Simulation summary

- Ge2 Si5 Sn5 in P1, No. 1, lead on the tin site (Pb(Sn)) (site 1 of 5), 1 of 10 replaced: revTPSS (remark: doubtful: it includes the strain energy of another functional's geometry) substitution energy 0.81 eV